Simulation summary

Q: What does SevenNet-0 (machine-learned potential) give for Fe₃Co₃Pb₂C₂ in Pmmm, No. 47?
A: The formation energy from the elements is 0.25 eV/atom.

Q: What does PET-MAD-S 1.6 (machine-learned potential) give for ordered AlP₀.₅As₀.₅ in Cm, No. 8?
A: The formation energy from the elements is -0.67 eV/atom.

Q: What does revTPSS give for CoIrNi₂CuAl₅ in Pm, No. 6 (remark: doubtful: it includes the strain energy of another functional's geometry)?
A: The formation energy from the elements is -0.61 eV/atom.

Task: estimate the DFT (PBE) result for wurtzite AlSb.
Answer: formation energy from the elements -0.16 eV/atom
Experiment gives AlSb (F-43m) a formation enthalpy of -50.2 kJ/mol.

Q: What does DFT (LDA) give for TaMoP₂Cl₂ in P-6m2, No. 187 (remark: doubtful: it includes the strain energy of another functional's geometry)?
A: The formation energy from the elements is -0.58 eV/atom.

Task: estimate the DFT (PBE) result for ordered Sn₀.₁₂₅Ge₀.₈₇₅ in Pmm2, No. 25.
Answer: formation energy from the elements 0.02 eV/atom

Task: estimate the DFT (PBEsol) result for HfSn₃S₆Se₂ in Cm, No. 8.
Answer: formation energy from the elements -0.66 eV/atom

Q: What does DFT (PBEsol) give for CaMgAsI in Pmm2, No. 25?
A: The formation energy from the elements is -0.90 eV/atom.

Q: What does PET-OMAD-S (machine-learned potential) give for InScAl₂N₄ in Cm, No. 8?
A: The formation energy from the elements is -1.09 eV/atom.

Task: estimate the DFT (PBE) result for InGaAsSb in Pmm2, No. 25 (remark: doubtful: it includes the strain energy of another functional's geometry).
Answer: formation energy from the elements -0.18 eV/atom

Q: What does DFT (PBEsol) give for TaNbN2 in P4/mmm?
A: The formation energy from the elements is -1.15 eV/atom.

Task: estimate the DFT (LDA) result for SnZnS2 in P-6m2 (remark: doubtful: it includes the strain energy of another functional's geometry).
Answer: formation energy from the elements -0.45 eV/atom

Q: What does PBE+D4 give for In4Ga4P5As3 in Cm (remark: doubtful: it includes the strain energy of another functional's geometry)?
A: The formation energy from the elements is -0.26 eV/atom.

Task: estimate the DFT (PBEsol) result for Hf4Zr4C3N5 in Cm.
Answer: formation energy from the elements -1.60 eV/atom

Task: estimate the DFT (PBEsol) result for Pb2HfZrO6 in P4/mmm.
Answer: formation energy from the elements -2.51 eV/atom

Q: What does DFT (PBE) give for SrCoTeO₂ in P4/mmm, No. 123?
A: The formation energy from the elements is -0.63 eV/atom.